Simulation summary

cubic perovskite PaRbO3(110) surface by r2SCAN → surface energy σ 1.04 J m⁻²
Ga3WN20O56(-111) surface in P1, No. 1 by r2SCAN+rVV10 (remark: perhaps lowered by a distortion) → surface energy σ 0.17 J m⁻²
gamma-Ta2Ba4O9(0001) surface in P6_3/m, No. 176 by r2SCAN (remark: may be polar) → surface energy σ 1.29 J m⁻²
Zn3Cs2S4(123) surface in Ibam, No. 72 by r2SCAN+rVV10 → surface energy σ 0.44 J m⁻²
Zr4CuGe in I422, (332) surface by r2SCAN → surface energy σ 1.84 J m⁻²
Ta15NiZn8N32(001) surface in C2, No. 5, non-spin-polarized by r2SCAN → surface energy σ 1.28 J m⁻²
MoLi2O4(01-12) surface in R-3, No. 148 by r2SCAN → surface energy σ 0.50 J m⁻²
B2 RuSc(110) surface in Pm-3m, No. 221 by r2SCAN → surface energy σ 2.04 J m⁻²
AlSbO4 in I41md, (110) surface by r2SCAN → surface energy σ 1.49 J m⁻²
wolframite-type MoMnO4(110) surface in P2/c, No. 13 by r2SCAN → surface energy σ 0.67 J m⁻²
Co3Os4 in R-3m, (0001) surface by r2SCAN → surface energy σ 2.25 J m⁻²
Al5C3N in P63mc, (21-30) surface by r2SCAN → surface energy σ 1.84 J m⁻²